{"formula": "Au3In2Sb2", "sg": "#2", "xc": "SevenNet-l3i5 (machine-learned potential)", "volume per atom [Å³ per atom]": 24.8}
{"formula": "Co3NiB4", "sg": "#8", "xc": "SevenNet-l3i5 (machine-learned potential)", "volume per atom [Å³ per atom]": 7.8}
{"formula": "Ca2Pb2Te3S", "sg": "#139", "xc": "r2SCAN", "volume per atom [Å³ per atom]": 31.9}
{"formula": "BaCa3Zn2N2Sb2", "sg": "#6", "xc": "MACE-MPA-0 (machine-learned potential)", "volume per atom [Å³ per atom]": 23.8}